Calculated properties

hexafluoroacetylacetone (enol) adsorbed on amorphous Al2O3 with 7.2 OH per nm², coverage 0.90 per nm², intact by r2SCAN+rVV10 (remark: one small patch, and a learned potential made the glass; the surface is metastable, as it has a lower form) → deformation energy of the surface 0.53 eV, deformation energy of the adsorbate 0.77 eV, interaction energy of the deformed adsorbate and surface -2.68 eV, nonlocal dispersion term of the adsorption energy -0.47 eV
2,2,6,6-tetramethyl-3,5-heptanedione (enol) adsorbed on α-cristobalite SiO2(101) with 4.9 single silanols per nm², non-dissociative adsorption, θ = 0.61 nm⁻² by r2SCAN+rVV10 → deformation energy of the surface 0.24 eV, deformation energy of the adsorbate 0.03 eV, interaction energy of the deformed adsorbate and surface -1.43 eV, nonlocal dispersion term of the adsorption energy -0.53 eV
HNEtMe adsorbed on Si(100)-(2×1), with one Cl on each dimer atom, coverage 0.85 per nm², intact by r2SCAN+rVV10 → deformation energy of the surface 0.01 eV, deformation energy of the adsorbate 0.00 eV, interaction energy of the deformed adsorbate and surface -0.32 eV, nonlocal dispersion term of the adsorption energy -0.19 eV
(3-aminopropyl)triethoxysilane adsorbed on hydroxylated monoclinic HfO2(-111), with 2.3 terminal OH and 2.3 bridging OH per nm², non-dissociative adsorption, θ = 0.76 nm⁻² by r2SCAN+rVV10 (remark: partly dissociated, with a bond stretched by over 18%; a bond of the surface opens) → deformation energy of the surface 1.86 eV, deformation energy of the adsorbate 4.24 eV, interaction energy of the deformed adsorbate and surface -8.93 eV, nonlocal dispersion term of the adsorption energy -1.05 eV
tricarbonyl(2,3-dimethylbutadiene)ruthenium adsorbed on TiN(111), with a full layer of O in the places of the next N, and H on one O in three, non-dissociative adsorption, θ = 1.08 nm⁻² by r2SCAN+rVV10 (remark: an idealized termination) → deformation energy of the surface 0.02 eV, deformation energy of the adsorbate 0.01 eV, interaction energy of the deformed adsorbate and surface -0.86 eV, nonlocal dispersion term of the adsorption energy -0.54 eV
SiH₂/hydroxylated m-ZrO₂(1̄11), bridging OH density 4.5 nm⁻², non-dissociative adsorption, θ = 0.75 nm⁻² by r2SCAN+rVV10 (remark: a bond of the surface opens) → deformation energy of the surface 0.93 eV, deformation energy of the adsorbate 0.09 eV, interaction energy of the deformed adsorbate and surface -3.76 eV, nonlocal dispersion term of the adsorption energy -0.15 eV, zero-point energy change on adsorption 0.17 eV, highest harmonic wavenumber of the adsorbate 2102 cm-1
InMe3 adsorbed on β-Si3N4(0001) with 6.0 OH and 6.0 NH per nm², non-dissociative adsorption, θ = 0.67 nm⁻² by r2SCAN+rVV10 (remark: the surface is metastable, as it has a lower form) → deformation energy of the surface 0.20 eV, deformation energy of the adsorbate 0.05 eV, interaction energy of the deformed adsorbate and surface -1.06 eV, nonlocal dispersion term of the adsorption energy -0.33 eV
Si(nPr)Cl3 adsorbed on Ru(0001), with a quarter layer of O in hcp hollows (2×2), non-dissociative adsorption, θ = 0.99 nm⁻² by r2SCAN+rVV10 (remark: at best metastable, as a reacted form is lower in r2SCAN+rVV10) → deformation energy of the surface 0.03 eV, deformation energy of the adsorbate 0.18 eV, interaction energy of the deformed adsorbate and surface -1.36 eV, nonlocal dispersion term of the adsorption energy -0.72 eV
atomic H adsorbed on clean Ge(100)-p(2×2) with buckled dimers, coverage of 0.78 nm⁻² by r2SCAN+rVV10 → deformation energy of the surface 0.63 eV, interaction energy of the deformed adsorbate and surface -3.40 eV, nonlocal dispersion term of the adsorption energy -0.02 eV, zero-point energy change on adsorption 0.19 eV, highest harmonic wavenumber of the adsorbate 2030 cm-1
SiH2(NMe2)2 adsorbed on bare Cu(111), coverage 1.14 per nm², intact by r2SCAN+rVV10 → deformation energy of the surface 0.12 eV, deformation energy of the adsorbate 1.12 eV, interaction energy of the deformed adsorbate and surface -2.75 eV, nonlocal dispersion term of the adsorption energy -0.72 eV